gas-phase silylation Ir(Me-amd)(CO)2 + Si2H6 → Ir(SiH3)(CO)2 + SiH3N(C(CH3)(NCH3))(CH3), Me-amd: N,N'-dimethylacetamidinate by ωB97X-D3(BJ) -> Ir-N distance (reacting bond in the first reactant) 2.08 Å, Ir-N Mayer bond order (reacting bond in the first reactant) 1.02, Hirshfeld charge on the Ir in the first reactant 0.06 e, Si-Si distance (reacting bond in the second reactant) 2.33 Å, Si-Si Mayer bond order (reacting bond in the second reactant) 0.95, Hirshfeld charge on the Si at the reaction site in the second reactant 0.2 e